Computed values

GGA-PBEsol predicts that Hf2 Ni1 Pt1 Si4 in Pm, monoclinic (biaxial ε_∥ = +1.5%, (001) plane) has a density of states within about 0.2 eV of the Fermi energy of 0.313 states/eV per atom, an elastic strain energy of 4.728 meV per atom and an average of the two in-plane principal stresses (tension taken as positive) of 3.317 GPa.

r²SCAN predicts that Cu7PtAu in Imm2 (+0.8% biaxial strain in the (100) plane) has a density of states within about 0.2 eV of the Fermi energy of 0.309 states/eV per atom, an elastic strain energy of 0.976 meV per atom and an average of the two in-plane principal stresses (tension taken as positive) of 1.859 GPa.

WC predicts that In5PAs4 in R-3m (remark: doubtful) has a density of states within about 0.2 eV of the Fermi energy of 0.517 states/eV per atom.

r²SCAN predicts that Ag3 Y4 Zn1 in P4/mmm, tetragonal (biaxial ε_∥ = -1%, (001) plane) has a density of states within about 0.2 eV of the Fermi energy of 0.644 states/eV per atom, an elastic strain energy of 1.257 meV per atom and an average of the two in-plane principal stresses (tension taken as positive) of -0.921 GPa.

vdW-DF2 gives Ba2 Cd1 O6 Ru1 in Fm-3m, cubic a density of states within about 0.2 eV of the Fermi energy of 0.536 states/eV per atom, a spin polarisation of the electronic states near the Fermi level of 98.68 % and a maximum atom-resolved spin moment of 1.196 μB.

GGA-PBEsol predicts that LaZrN2 in R-3m has a density of states within about 0.2 eV of the Fermi energy of 0.267 states/eV per atom and a mean Fermi velocity ⟨v_F⟩ of 7.417 10⁵ m/s.

LDA gives a sheet of Ga1 Ge1 In1 Te4 (same cell size and shape as GeBiGaTe4) a density of states within about 0.2 eV of the Fermi energy of 0.310 states/eV per atom.

optPBE-vdW predicts that Nb1 Rh5 V4 in P4/mmm, tetragonal (uniaxially strained by +2.4% along [100]) has a density of states within about 0.2 eV of the Fermi energy of 1.136 states/eV per atom.